Computed values

We ran rev-vdW-DF2 on a neutral S-on-Se antisite (site 1 of 6) in ZrPt3S2Se6 [P3m1] (36-atom cell, from the pure elements) and found that its defect formation energy is -0.13 eV.

We ran MACE-MPA-0 (machine-learned potential) on monoclinic rubidium sodium cadmium oxide (RbNaCdO2) [#15] and found that its volume per atom is 19.0 Å³ per atom.

When the (010) surface plane of orthorhombic niobium palladium silicide (NbPdSi) [#62] (film thickness 3.7 Å) is calculated with DFT (PBEsol), the electron work function is 4.46 eV.

We ran DFT (PBEsol) on the tetragonal intermetallic Hf4CoAg(101) surface [#123] (film thickness 9.1 Å) (remark: doubtful) and found that its highest spin magnetic moment among all atomic sites is 0.114 Bohr magnetons.

We ran HSE12s on a sheet of Sc2CF2 [P-3m1] (1 layer) and found that its calculated lowest direct bandgap is 2.448 eV.

When Au3Ag2 [P4/m] is calculated with DFT (PBEsol), the compression modulus is 153 GPa.

We ran DFT (r2SCAN) on tetragonal silver cadmium gallium selenide (AgCd2GaSe4) [#121] and found that its harmonic average of the effective mass of holes over crystal directions is 0.277 m_0.

We ran DFT (r2SCAN) on a neutral interstitial hydrogen atom (H_{i}) in tetragonal intermetallic SrPtAl6 [#123] (32-atom host supercell) and found that its largest displacement magnitude among host-lattice atoms is 0.128 Å.

We ran DFT (r2SCAN) on a carbon-for-oxygen substitution (CO) (site 1 of 3) in orthorhombic strontium copper oxide (Sr2Cu3O5) [#65] (dopant: C, 20%) and found that its electronic DOS in a window of about ±0.4 eV centered on the Fermi energy is 0.274 states/eV per atom.

When the (111) surface of Sc6Al2O [Fm-3m] (20.2 Å film) is calculated with DFT (PBEsol), the electron work function is 3.89 eV.

When CuAg3Zn2Ge2Se8 [C2] is calculated with hybrid DFT (HSE06) (remark: doubtful: it includes the strain energy of another functional's geometry), the E_mix (ref. Ag2ZnGeSe4 and Cu2ZnGeSe4, both I-42m) is 7.929 meV atom⁻¹.

We ran HSE12 on the (101) surface of Ta3W4 [I4/mmm] (9.5 Å film) and found that its calculated electronic band gap is 0.00 eV.